Compound	Space group	Functional	Bulk modulus B0 [GPa]
CsK2Cl3	P-3m1, No. 164	DFT (PBEsol)	17
Ba2AlO4	I4/mmm, No. 139	PET-OMAD-S (machine-learned potential)	101